Simulation summary

| formula | system | method | result |
|---|---|---|---|
| transition state of the gas-phase protolysis Pt(CH3)3Cp + CH3OH → Pt(CH3O)(CH3)3 + CpH | on the singlet potential energy surface | ωB97X-D3(BJ) | Pt-C distance (breaking bond) 2.43 Å; Pt-C Mayer bond order (breaking bond) 0.62; H-O distance (breaking bond) 1.46 Å; H-O Mayer bond order (breaking bond) 0.21; Pt-O distance (forming bond) 2.10 Å; Pt-O Mayer bond order (forming bond) 0.42 |
| transition state of the gas-phase silylation Pt(CH3)3Cp + SiH4 → Pt(SiH3)(CH3)2Cp + CH4 | S = 0 pathway, step 1 of 2 | ωB97X-D3(BJ) | Pt-C distance (bond that the reaction breaks) 2.13 Å; Pt-C Mayer bond order (bond that the reaction breaks) 0.84; H-Si distance (bond that the reaction breaks) 1.74 Å; H-Si Mayer bond order (bond that the reaction breaks) 0.38; Pt-Si distance (bond that the reaction forms) 2.42 Å; Pt-Si Mayer bond order (bond that the reaction forms) 0.64 |
| transition state of the gas-phase protolysis Pt(MeCp)(CH3)I2 + HI → Pt(MeCp)I3 + CH4 | on the singlet potential energy surface | ωB97X-D3(BJ) | Pt-C distance (breaking bond) 2.24 Å; Pt-C Mayer bond order (breaking bond) 0.61; H-I distance (breaking bond) 2.20 Å; H-I Mayer bond order (breaking bond) 0.45; Pt-I distance (forming bond) 3.80 Å; Pt-I Mayer bond order (forming bond) 0.08 |
| the transition state of the gas-phase ligand exchange Pt(CH2CHCH2)2 + SiH3N(CH3)2 → Pt(CH2CHCH2)(N(CH3)2) + SiH3CH2CHCH2 | singlet path, step 1 of 2 | ωB97X-D3(BJ) | Pt-C distance (bond that the reaction breaks) 2.20 Å; Pt-C Mayer bond order (bond that the reaction breaks) 0.95; Si-N distance (bond that the reaction breaks) 1.95 Å; Si-N Mayer bond order (bond that the reaction breaks) 0.64; Pt-N distance (bond that the reaction forms) 2.13 Å; Pt-N Mayer bond order (bond that the reaction forms) 0.43 |
| the reactant complex of the gas-phase ligand exchange PtH(CH3)(CO)2 + AlH3 → PtH2(CO)2 + AlH2(CH3) | singlet | ωB97X-D3(BJ) | Pt-C distance (bond that the reaction breaks) 2.08 Å; Pt-C Mayer bond order (bond that the reaction breaks) 0.84; Al-H distance (bond that the reaction breaks) 1.60 Å; Al-H Mayer bond order (bond that the reaction breaks) 0.90; Pt-H distance (bond that the reaction forms) 3.11 Å; Pt-H Mayer bond order (bond that the reaction forms) 0.04 |
| gas-phase silylation reaction Pt(CH₃)₂(cod) + SiH₂Cl₂ ⟶ Pt(SiHCl₂)(CH₃)(cod) + CH₄ | cod: 1,5-cyclooctadiene | ωB97X-D3(BJ) | Pt-C distance (reacting bond in the first reactant) 2.06 Å; Pt-C Mayer bond order (reacting bond in the first reactant) 0.93; Hirshfeld charge on the Pt in the first reactant 0.36 e; H-Si distance (reacting bond in the second reactant) 1.47 Å; H-Si Mayer bond order (reacting bond in the second reactant) 0.94 |
| the gas-phase protolysis Pt(CH3)2CpF + HF → Pt(CH3)CpF2 + CH4 | - | ωB97X-D3(BJ) | Pt-C distance (reacting bond in the first reactant) 2.04 Å; Pt-C Mayer bond order (reacting bond in the first reactant) 0.91; Hirshfeld charge on the Pt in the first reactant 0.53 e; H-F distance (reacting bond in the second reactant) 0.93 Å; H-F Mayer bond order (reacting bond in the second reactant) 0.97 |
| gas-phase ligand exchange Pt(CH3)3Cp + SiH3N(CH3)2 → Pt(N(CH3)2)(CH3)2Cp + SiH3CH3 | - | ωB97X-D3(BJ) | Pt-C distance (reacting bond in the first reactant) 2.05 Å; Pt-C Mayer bond order (reacting bond in the first reactant) 0.94; Hirshfeld charge on the Pt in the first reactant 0.49 e; Si-N distance (reacting bond in the second reactant) 1.72 Å; Si-N Mayer bond order (reacting bond in the second reactant) 1.11; Hirshfeld charge on the Si in the second reactant 0.34 e |
| gas-phase protolysis Pt(CH3)2(cod) + CH3CH2OH → Pt(CH3CH2O)(CH3)(cod) + CH4 | cod: 1,5-cyclooctadiene | ωB97X-D3(BJ) | Pt-C distance (reacting bond in the first reactant) 2.06 Å; Pt-C Mayer bond order (reacting bond in the first reactant) 0.93; Hirshfeld charge on the Pt in the first reactant 0.36 e; H-O distance (reacting bond in the second reactant) 0.96 Å; H-O Mayer bond order (reacting bond in the second reactant) 0.98 |
| the reactant complex of the gas-phase ligand exchange Pt(CH3)2(cod) + AlH(CH3)2 → PtH(CH3)(cod) + Al(CH3)3 | singlet; cod: 1,5-cyclooctadiene | ωB97X-D3(BJ) | Pt-C distance (bond that the reaction breaks) 2.05 Å; Pt-C Mayer bond order (bond that the reaction breaks) 0.99; Al-H distance (bond that the reaction breaks) 1.61 Å; Al-H Mayer bond order (bond that the reaction breaks) 0.87; Pt-H distance (bond that the reaction forms) 3.15 Å; Pt-H Mayer bond order (bond that the reaction forms) 0.04 |